With HSE06+D3(BJ), we obtain for a nanosheet of BrISc (P2_1/m) (1 monolayer) (remark: doubtful: the cells may differ in a second way, such as a distortion that only some of them made, so their differences needn't come from the stated change) a DOS near EF (about ±0.2 eV) of 0.555 states/eV per atom.
With r2SCAN+rVV10, we obtain for the (110) Al5Ni4Ta surface (P4/mmm) (4.0-Å-thick slab) (remark: doubtful) a DOS near EF (about ±0.2 eV) of 0.541 states/eV per atom.